{"compound": "gas-phase reaction WF5(SMe) → WF5 + SMe", "method": "r2SCAN-D4//PBE0-D3(BJ)", "remark": "not checked against measurements", "bond dissociation enthalpy at 298 K [kJ/mol]": 258.6}
{"compound": "the gas-phase reaction ScCp2(SH) → ScCp2 + SH", "method": "PBE0-D3(BJ)", "remark": "not checked against measurements", "bond dissociation enthalpy at 298 K [kJ/mol]": 371.4, "reaction entropy at 298 K and 1 bar [J/(mol K)]": 164}
{"compound": "gas-phase reaction ZnCl2(OMe2) → ZnCl2 + Me2O", "method": "ωB97M-V//PBE0-D3(BJ)", "remark": "not checked against measurements", "bond dissociation enthalpy at 298 K [kJ/mol]": 68.6, "Gibbs energy of reaction at 298 K and 1 bar [kJ/mol]": 29, "Gibbs energy of reaction at 500 K and 1 bar [kJ/mol]": 1, "Gibbs energy of reaction at 700 K and 1 bar [kJ/mol]": -26}
{"compound": "gas-phase reaction Mo(iPr-amd)3 → Mo(iPr-amd)2 + iPr-amd", "system": "iPr-amd: N,N'-diisopropylacetamidinato", "method": "r2SCAN-D4//PBE0-D3(BJ)", "remark": "not checked against measurements", "bond dissociation enthalpy at 298 K [kJ/mol]": 364.0}